{"compound": "the reaction (CH3)2NNH2* → N(CH3)2* + NH2* on Ir(111) precovered with 1.9 (Cp) per nm²", "system": "1.61 nm² cell", "method": "rev-vdW-DF2", "remark": "this method missed its lab check on clean surfaces' barriers; the layer has a lower arrangement that the search missed; any barrier to entering the layer is left out", "transition-state level on the energy profile, with the gas-phase reactant as zero [eV]": -1.11}
{"compound": "the reaction HCOOH* → HCOO* + H* on Ru(10-15) precovered with 1.8 acac per nm²", "system": "1.69 nm² cell, acac: acetylacetonate", "method": "r2SCAN+rVV10//rev-vdW-DF2", "remark": "the same calculation in rev-vdW-DF2 missed its lab check on clean surfaces' barriers; the barrier may be far too high, as the path may not begin at the reactant's lowest pose; any barrier to entering the layer is left out", "transition-state level on the energy profile, with the gas-phase reactant as zero [eV]": -1.34}
{"compound": "MoO2I2(ads) → MoO2I(ads) + I(ads) on Mo(321) at an Al precoverage of 5.4 nm⁻²", "system": "periodic surface cell of 1.11 square nanometres", "method": "rev-vdW-DF2", "remark": "this method missed its lab check on clean surfaces' barriers", "transition-state level on the energy profile, with the gas-phase reactant as zero [eV]": -5.61, "coverage-induced shift of the transition-state energy from its clean-surface value, both relative to the gas phase [eV]": 1.27}